{"formula": "Cr4Cu3O8", "sg": "P-1", "xc": "r2SCAN meta-GGA", "net magnetic moment μ [Bohr magnetons per atom]": 0.33}
{"formula": "ordered FeSe0.5Te0.5", "case": "free-standing 2D crystal", "xc": "GGA-PBE", "net magnetic moment μ [Bohr magnetons per atom]": 0.90}